First-principles data

formula; case; theory; remark; log10 of the net rate per site in s⁻¹, ignoring competing reactions (150 °C); log10 of the net rate per site in s⁻¹, ignoring competing reactions (250 °C); log10 of the net rate per site in s⁻¹, ignoring competing reactions (350 °C)
bare (0001) face of ruthenium; "reaction HfCp(NMe2)3 → Hf(C5H5)(NMe2)2* + NMe2* (HfCp(NMe2)3 = (cyclopentadienyl)tris(dimethylamido)hafnium) at a full inhibitor layer of CF3COOH (bound by CF3COOH → C2O2F3* + ½ H2; 6.3 per nm²), in-plane cell area 1.57 nm², pressure of the gas 10 Pa"; transition-state theory on r²SCAN+rVV10; "not checked against measurements; a surface atom is drawn up, over an unknown barrier; from a constrained structure, not a true saddle; its electronic state is in doubt; the adsorbed precursor is ionized, so this holds only at about one per cell; the final products' energy is unknown; the top may be a constrained point on the way into the layer; with estimated vibrations"; -72.7; -60.1; -51.6